Computed values

* a-SiO$_{2}$ with an OH site density of 4.1 sites/nm², reaction [C2F3O2]* + Hf(NMe2)4 → NMe2* + [C2F3O2]Hf(NMe2)3 (Hf(NMe2)4 = tetrakis(dimethylamido)hafnium) at a full inhibitor layer of CF3COOH (bound by CF3COOH + OH* → C2O2F3* + H2O; 3.4 per nm²), 1.45 nm² cell, gas at 10 Pa: transition-state theory on HSE06-D3(BJ)//r2SCAN+rVV10 (remark: not checked against measurements; a higher saddle may lie on the way; from a constrained structure, not a true saddle; one patch of a glass that a learned potential made; the by-product is still bonded; the separated products may be too high; the slab has a lower form; with estimated vibrations) log10(net TOF / s⁻¹) at 150 °C, without competing reactions -3.6, log10(net TOF / s⁻¹) at 250 °C, without competing reactions -3.9, log10(net TOF / s⁻¹) at 350 °C, without competing reactions -4.1